Ga-Zn-O in the amorphous phase (Ga:Zn at. ratio 5:1), Ga atom (bonded to 4 O; 2.91 Å from the defect) at an O vacancy (charge +2; the missing O was bonded to 3 Ga; nearest metals Ga at 1.8 Å, Ga at 2.4 Å, Ga at 2.6 Å, Ga at 2.9 Å and Ga at 3.3 Å) by LAK on r2SCAN geometries (remark: such values missed their lab check; a learned potential made the glass; includes a lasting rearrangement of the glass) => C_Q(⁷¹Ga) 25.6 MHz